Calculated properties

We ran r²SCAN on Os_Si in β-Si₃N₄ (net spin 1 μB at charge +1 and 0 μB at charge 0) (remark: such values missed their lab check) and found that its emission width at 0 K (electron capture at charge +1) is 0.49 eV.
We ran r²SCAN on Te_O in monoclinic HfO₂ (on the O site with 4 Hf neighbours at a mean 2.20 Å, net spin 0 μB at charge +4 and 1 μB at charge +3) (remark: it has rearranged away from the named sites; one charge is never the lowest (negative U); an unsure charge correction; such values missed their lab check) and found that its emission width at 0 K (electron capture at charge +4) is 0.51 eV.
When Moᵢ in 4H-SiC (space group P6₃mc, No. 186) (net spin 2 μB at charge +2 and 1 μB at charge +1) is calculated with HISS (remark: the spin is unsure; such values missed their lab check), the emission width at 0 K (electron capture at charge +2) is 0.40 eV.
We ran DD-r²SCAN on a Cᵢ-Ga_Si pair in diamond cubic Si (space group Fd-3m, No. 227) (net spin 1 μB at charge 0 and 0 μB at charge -1, in a metastable form at charge 0) (remark: such values missed their lab check) and found that its emission width at 0 K (electron capture at charge 0) is 0.13 eV and its emission width at 0 K (hole capture at charge -1) is 0.13 eV.
We ran HSE on C on O's site next to interstitial H in alpha-quartz SiO2 (space group P3221) (net spin 0 μB at charge +1 and 1 μB at charge 0) (remark: such values missed their lab check) and found that its emission width at 0 K (electron capture at charge +1) is 0.66 eV.
We ran HISS on Wᵢ in hexagonal GaN (net spin 2 μB at charge +2 and 1 μB at charge +1, in a metastable form at charge +1) (remark: such values missed their lab check) and found that its emission width at 0 K (hole capture at charge +1) is 0.39 eV.
We ran r²SCAN on Tiᵢ in Ge-I (net spin 2 μB at charge +2 and 3 μB at charge +1) (remark: one charge would lose its carrier to a band; such values missed their lab check) and found that its emission width at 0 K (electron capture at charge +2) is 0.07 eV.
We ran DD-r²SCAN on Ir_Al in alpha-Al₂O₃ (net spin 1 μB at charge +1 and 0 μB at charge 0) (remark: such values missed their lab check) and found that its emission width at 0 K (electron capture at charge +1) is 0.73 eV and its emission width at 0 K (hole capture at charge 0) is 0.73 eV.